Calculated properties

Formula & Case & Method & Remark & Site-averaged ²H NMR quadrupolar coupling magnitude C_Q (24 sites) [MHz] & min. absolute ²H QCC (C_Q, 24 sites) [MHz] & Unsigned quadrupolar coupling C_Q of the ²H nucleus, greatest value among 24 sites [MHz] & 1σ dispersion in the magnitude of C_Q (e²qQ/h) for ²H over 24 sites [MHz] & Size of the quadrupole coupling C_Q of ²H (mean over the 5 sites where it's bonded to 1 Ga) [MHz] & Size of the quadrupole coupling C_Q of ²H (mean over the 6 sites where it's bonded to 1 Ga and 1 Zn) [MHz] \\
\hline
amorphous InGaZnO4 with a low mass density of 4.75 g cm⁻³ & H on metal at an O vacancy holding one H (charge -1; with two electrons trapped on metals) & HSE06 on r²SCAN geometries & such values missed their lab check, which had only other elements; a learned potential made the glass; some sites may ionize in a larger cell; some sites aren't minima in HSE06; some sites include a lasting rearrangement of the glass; most sites are probably less stable than at charge +1 & 0.072 & 0.047 & 0.101 & 0.013 & 0.075 & 0.078 \\